{"formula": "KAgHfTe2Se", "sg": "P21/m", "case": "Ag vacancy defect, growth conditions most conducive to defect formation", "xc": "r2SCAN+rVV10 with HSE06 band edges", "formation energy with Fermi level in mid gap [eV]": 0.01}
{"formula": "KNa2P3O9", "sg": "P-1", "case": "N at the O position, 2i position, fractional coordinates 0.15, 0.87, 0.35", "xc": "HSE06 hybrid DFT", "transition level above valence band (0/-1) [eV]": 2.44, "transition level below conduction band (0/-1) [eV]": 4.72}
{"formula": "beta-Ga2O3", "case": "pair made of Hf at the Ga position and an O interstitial", "xc": "PBE0", "transition level above valence band (+2/+1) [eV]": 1.28, "transition level above valence band (+1/-1) [eV]": 2.83}
{"formula": "Ba2GeSe2S2", "sg": "P21/m", "case": "(10-1)-oriented surface, Ba-terminated, with S beneath", "xc": "r2SCAN+rVV10", "surface energy [J/m²]": 0.39}
{"formula": "Ba2MnZn2As2O2", "sg": "I4/mmm", "case": "(103)-oriented surface, terminated by a half-occupied layer of MnO, with Ba beneath", "xc": "r2SCAN meta-GGA", "surface energy [J/m²]": 0.69}
{"formula": "bixbyite In2O3", "case": "pair made of C at the O position and Zr at the In position", "xc": "HSE06 hybrid DFT", "remark": "C_O–Zr_In(+2) has rearranged away from the named sites", "binding energy (positive if they attract) (C_O(+2) + Zr_In(+1) + e⁻ → C_O–Zr_In(+2)) [eV]": -0.48}
{"formula": "NaPbB5O9", "sg": "P21/c", "case": "Be at the B position, on the 4e position, fractional coordinates 0.33, 0.11, 0.73", "xc": "r2SCAN with HSE06 band edges", "transition level above valence band (+1/0) [eV]": 0.62, "transition level below conduction band (+1/0) [eV]": 5.32, "transition level above valence band (0/-1) [eV]": 1.10, "transition level below conduction band (0/-1) [eV]": 4.85}
{"formula": "NaAlH4", "sg": "I41/a", "case": "(101)-oriented surface, H-terminated, with H, Al and H beneath, from the bulk band edges", "xc": "r2SCAN meta-GGA", "electron affinity [eV]": 2.57}
{"formula": "K2CdSb(SH)S3", "sg": "P-1", "xc": "r2SCAN+rVV10", "volume [Å³ per atom]": 25.5}
{"formula": "MoSbOF9", "sg": "P21/c", "case": "(10-1)-oriented surface, O-terminated, with F, F (out of SbF2), Mo, 2 F, F, F, F, F, O, SbF (out of SbF2), F, SbF2 and Mo beneath, from the bulk band edges", "xc": "HSE06 hybrid DFT", "ionization potential [eV]": 10.92}
{"formula": "SrGaAlS4", "sg": "P4/nbm", "case": "antisite Al on the Ga sublattice, growth conditions most conducive to defect formation", "xc": "r2SCAN with HSE06 band edges", "formation energy with Fermi level at valence band top (charge +1) [eV]": -0.13, "formation energy with Fermi level at valence band top (charge 0) [eV]": -0.06}
{"formula": "Mo2NiB2", "sg": "Immm", "case": "(112) surface, ending in B over Mo", "xc": "r2SCAN meta-GGA", "work function [eV]": 4.92}
{"formula": "Nb2Rh2GaSb", "sg": "I-42d", "case": "(101)-oriented surface, terminated by a half-occupied layer of Rh, with NbSb, Rh and NbGa beneath", "xc": "r2SCAN meta-GGA", "surface energy [J/m²]": 2.10}
{"formula": "Sr2TaN3", "sg": "C2/c", "case": "Ta vacancy defect, growth conditions most conducive to defect formation", "xc": "r2SCAN with HSE06 band edges", "formation energy with Fermi level at valence band top (charge +3) [eV]": 0.02, "formation energy with Fermi level at valence band top (charge +2) [eV]": 1.52, "formation energy with Fermi level at valence band top (charge +1) [eV]": 2.19, "formation energy with Fermi level at valence band top (charge 0) [eV]": 3.87, "formation energy with Fermi level at valence band top (charge -1) [eV]": 6.42, "formation energy with Fermi level at valence band top (charge -2) [eV]": 9.18}
{"formula": "aragonite-type BaCO3", "xc": "r2SCAN with HSE06 band edges", "remark": "only lower bounds", "p type limit above valence band [eV]": 0.25}
{"formula": "LaCo0.25V0.75O3", "sg": "P21/c", "case": "statistically disordered mixed crystal", "xc": "r2SCAN+U", "formation energy [eV per atom]": -3.13}
{"formula": "Bi3GaS6", "sg": "Cmc21", "case": "S vacancy defect, 8b site (0.16, 0.03, 0.29)", "xc": "r2SCAN+rVV10 with HSE06 band edges", "remark": "further charges may be stable", "transition level above valence band (+2/0) [eV]": 1.59, "transition level below conduction band (+2/0) [eV]": 0.56}
{"formula": "SrAgSF", "sg": "P4/nmm", "case": "Ag vacancy defect, growth conditions most conducive to defect formation", "xc": "r2SCAN with HSE06 band edges", "remark": "The perfect crystal gains by a distortion that a defect or a carrier set off in another calculation, so it is probably unstable at 0 K, and these numbers are for the undistorted form", "formation energy with Fermi level in mid gap [eV]": -0.21}
{"formula": "Sc3SeS3", "sg": "I4132", "case": "neutral S vacancy, S-rich", "xc": "r2SCAN meta-GGA", "unrelaxed formation energy [eV]": 4.67, "change of net moment [μB]": 0.0}
{"formula": "Hf3NbO", "sg": "Pm-3m", "case": "Hf–Nb antisite pair, charge: 0", "xc": "r2SCAN meta-GGA", "energy to exchange two nearby atoms [eV]": 0.59}
{"formula": "KZn4P3", "sg": "R-3m", "case": "K vacancy", "xc": "r2SCAN with HSE06 band edges", "transition level above valence band (0/-1) [eV]": 0.01, "transition level below conduction band (0/-1) [eV]": 1.19}
{"formula": "chalcopyrite-type CuPN2", "case": "Cu vacancy defect, in equilibrium with the competing phases the host would decompose into", "xc": "r2SCAN with HSE06 band edges", "remark": "further charges may be stable", "formation energy with Fermi level at valence band top (charge 0) [eV]": 0.41, "formation energy with Fermi level at valence band top (charge -1) [eV]": 0.96}
{"formula": "C4H6CdN8S2", "sg": "P21/c", "xc": "r2SCAN+rVV10", "computed least direct gap [eV]": 3.55}
{"formula": "Cr5S8", "sg": "C2/m", "case": "(11-1)-oriented surface, S-terminated, with S and Cr beneath", "xc": "r2SCAN meta-GGA", "moment within spheres of topmost atoms (Cr) [μB]": 2.53}
{"formula": "alpha-TeO2", "case": "F at the O position, growth conditions most conducive to defect formation", "xc": "r2SCAN with HSE06 band edges", "formation energy with Fermi level in mid gap [eV]": 0.37}
{"formula": "Mg3BiN", "sg": "Pm-3m", "case": "N interstitial", "xc": "r2SCAN with HSE06 band edges", "transition level above valence band (0/-1) [eV]": 0.47, "transition level below conduction band (0/-1) [eV]": 0.79}
{"formula": "RbCd(CO3)F", "sg": "P-6m2", "case": "(0001)-oriented surface, terminated by a half-occupied layer of RbF, with CdCO3 beneath, from the bulk band edges", "xc": "HSE06 hybrid DFT", "ionization potential [eV]": 5.79}
{"formula": "Ag2MgInF7", "sg": "Imma", "case": "(011) surface, ending in half a plane of F over F, from the bulk band edges", "xc": "HSE06 hybrid DFT", "ionization potential [eV]": 8.77}
{"formula": "LiYbSb", "sg": "Pnma", "case": "dilute Nb solute", "xc": "r2SCAN meta-GGA", "remark": "it replaces Yb", "heat of solution at saturation [eV]": 1.70, "change of volume [Å³ per solute atom]": -13.1, "solute moment [μB]": 2.1}
{"formula": "α-cristobalite GeO2", "sg": "P41212", "case": "Sb at the Ge position", "xc": "r2SCAN with HSE06 band edges", "emission width at 300 K (hole capture at charge 0) [eV]": 0.75}
{"formula": "2H-WSe2", "sg": "P63/mmc", "case": "vacancy of Se next to a vacancy of Se", "xc": "HSE06 hybrid DFT", "remark": "shallow levels aren't counted", "highest stable charge [e]": 0, "lowest stable charge [e]": -1}
{"formula": "AlVSbO6", "sg": "P42nm", "case": "(110)-oriented surface, terminated by 3 O, with Al2V2Sb2O6 beneath", "xc": "r2SCAN+U", "computed gap at face [eV]": 0.71}